At the the relaxation of a second structure type (r²SCAN) level, half-Heusler ScNiSb (F-43m) shows a calculated Kohn–Sham gap of the ZrBeSi-type phase of 0.00 eV.